Calculated properties

When the complex formed by substitutional O on the As site and substitutional Be on the Al site in zinc-blende AlAs in F-43m (charge 0, atom: Be with 3 As at 2.21 Å, part of the defect) is calculated with DFT-r2SCAN, the ground-state partial charge on beryllium from Bader analysis is 1.54 e. We ran DFT-r2SCAN on the complex formed by substitutional Be on the B site and a B antisite on the N site in hexagonal BN (at the measured lattice, charge +3, atom: Be with 3 N at 1.73 to 1.78 Å and 1 B at 2.00 Å, part of the defect) and found that its ground-state partial charge on beryllium from Bader analysis is 1.68 e. When substitutional Be on the Zr site in ZrB2 in P6/mmm is calculated with DFT-r2SCAN, the partial charge on beryllium from Bader analysis is 1.66 e, the μ(Be) is 0 μ_B, the relaxation volume is -4.1 Å³ and the nearest Be–B separation is 2.07 Å.